Simulation summary

We ran HSE06 hybrid DFT on BaEuH2Cl2 (Imma) and found that its electron band mass is 0.54 m0.